Computed values

HoIrGe [Pnma] was studied in r2SCAN, where its EFG V_zz (Ir) equals 14.0 ×10²¹ V/m², its Ir quadrupolar asymmetry parameter η_Q equals 0.92, its magnitude of the Ir quadrupole coupling constant equals 275 MHz and its highest pure quadrupole resonance frequency of iridium equals 156 MHz.
Within r2SCAN, Co4PtGa5 [P4/mmm] is found to have an EFG V_zz (Pt) of 1.98 ×10²¹ V/m² and a Pt quadrupolar asymmetry parameter η_Q of 0.00.
Within r2SCAN, Hf2ZrAuN [P4/mmm, #123] is found to have an EFG V_zz (Hf) of -33.9 ×10²¹ V/m², a Hf quadrupolar asymmetry parameter η_Q of 0.05, a magnitude of the Hf quadrupole coupling constant of 2762 MHz and a highest pure quadrupole resonance frequency of hafnium of 592 MHz.
Within r2SCAN, Hf2Pt2CuZn [Ibam, #72] is found to have an EFG V_zz (Hf) of 10.7 ×10²¹ V/m², a Hf quadrupolar asymmetry parameter η_Q of 0.01, a magnitude of the Hf quadrupole coupling constant of 874 MHz, a highest pure quadrupole resonance frequency of hafnium of 187 MHz, an EFG V_zz (Pt) of -18.4 ×10²¹ V/m² and a Pt quadrupolar asymmetry parameter η_Q of 0.11.